DFT results

Compound; Space group; Method; Result
Li2MnZr2Br12; P-31m; a learned potential, quasi-harmonic to first order, on a structure that the potential relaxed and DFT didn't; "direction-averaged linear CTE at 300 K (MLIP) 34.0 ×10⁻⁶ K⁻¹; average Grüneisen parameter at 300 K from a machine-learning potential 1.36; α_V K_T (300 K, ML potential) 1.93 MPa/K; a-axis CTE at 300 K (MLIP) 38.6 ×10⁻⁶ K⁻¹; α_b (300 K, MLIP) 38.6 ×10⁻⁶ K⁻¹; thermal expansion coefficient along the c axis at 300 K from a machine-learned potential 24.8 ×10⁻⁶ K⁻¹"
CaPt₄Ge₁₂; Im3̄; a learned potential, quasi-harmonic to first order, on a structure that the potential relaxed and DFT didn't; "direction-averaged linear CTE at 300 K (MLIP) 8.8 ×10⁻⁶ K⁻¹; mean linear thermal expansion coefficient from 300 to 1000 K predicted by a machine-learning potential 9.2 ×10⁻⁶ K⁻¹; average Grüneisen parameter at 300 K from a machine-learning potential 1.45; α_V K_T (300 K, ML potential) 3.05 MPa/K; a-axis CTE at 300 K (MLIP) 8.8 ×10⁻⁶ K⁻¹; α_b (300 K, MLIP) 8.8 ×10⁻⁶ K⁻¹"
SrS₃; Pc; PET-OMAD, quasi-harmonic to first order (on a structure that the potential relaxed and DFT didn't); "direction-averaged linear CTE at 300 K (MLIP) 17.9 ×10⁻⁶ K⁻¹; mean linear thermal expansion coefficient from 300 to 1000 K predicted by a machine-learning potential 18.5 ×10⁻⁶ K⁻¹; average Grüneisen parameter at 300 K from a machine-learning potential 1.12"
Li₄MnZr₂Br₁₂; Cmmm; a learned potential, quasi-harmonic to first order, on a structure that the potential relaxed and DFT didn't; "direction-averaged linear CTE at 300 K (MLIP) 33.3 ×10⁻⁶ K⁻¹; average Grüneisen parameter at 300 K from a machine-learning potential 1.41; α_V K_T (300 K, ML potential) 2.21 MPa/K; a-axis CTE at 300 K (MLIP) 31.4 ×10⁻⁶ K⁻¹; α_b (300 K, MLIP) 44.2 ×10⁻⁶ K⁻¹; thermal expansion coefficient along the c axis at 300 K from a machine-learned potential 24.4 ×10⁻⁶ K⁻¹"
Ir5Cu2SiB2; P4/mbm; a learned potential, quasi-harmonic to first order, on a structure that the potential relaxed and DFT didn't; "direction-averaged linear CTE at 300 K (MLIP) 8.2 ×10⁻⁶ K⁻¹; mean linear thermal expansion coefficient from 300 to 1000 K predicted by a machine-learning potential 8.9 ×10⁻⁶ K⁻¹; average Grüneisen parameter at 300 K from a machine-learning potential 2.27; α_V K_T (300 K, ML potential) 6.81 MPa/K; a-axis CTE at 300 K (MLIP) 8.6 ×10⁻⁶ K⁻¹; α_b (300 K, MLIP) 8.6 ×10⁻⁶ K⁻¹"
Li₄ZnP₂; R3m; a learned potential, quasi-harmonic to first order, on a structure that the potential relaxed and DFT didn't; "direction-averaged linear CTE at 300 K (MLIP) 21.3 ×10⁻⁶ K⁻¹; average Grüneisen parameter at 300 K from a machine-learning potential 1.37; α_V K_T (300 K, ML potential) 3.31 MPa/K; a-axis CTE at 300 K (MLIP) 19.6 ×10⁻⁶ K⁻¹; α_b (300 K, MLIP) 19.6 ×10⁻⁶ K⁻¹; thermal expansion coefficient along the c axis at 300 K from a machine-learned potential 24.6 ×10⁻⁶ K⁻¹"
TbNi₂Sn; P6₃/mmc; a learned potential, quasi-harmonic to first order, on a structure that the potential relaxed and DFT didn't; "direction-averaged linear CTE at 300 K (MLIP) 12.0 ×10⁻⁶ K⁻¹; mean linear thermal expansion coefficient from 300 to 1000 K predicted by a machine-learning potential 12.3 ×10⁻⁶ K⁻¹; average Grüneisen parameter at 300 K from a machine-learning potential 1.64; α_V K_T (300 K, ML potential) 3.72 MPa/K; a-axis CTE at 300 K (MLIP) 10.5 ×10⁻⁶ K⁻¹; α_b (300 K, MLIP) 10.5 ×10⁻⁶ K⁻¹"
Pd₃Cd₄Ga; I4/mcm; a learned potential, quasi-harmonic to first order, on a structure that the potential relaxed and DFT didn't; "direction-averaged linear CTE at 300 K (MLIP) 15.6 ×10⁻⁶ K⁻¹; average Grüneisen parameter at 300 K from a machine-learning potential 2.16; α_V K_T (300 K, ML potential) 4.97 MPa/K; a-axis CTE at 300 K (MLIP) 12.1 ×10⁻⁶ K⁻¹; α_b (300 K, MLIP) 12.1 ×10⁻⁶ K⁻¹; thermal expansion coefficient along the c axis at 300 K from a machine-learned potential 22.6 ×10⁻⁶ K⁻¹"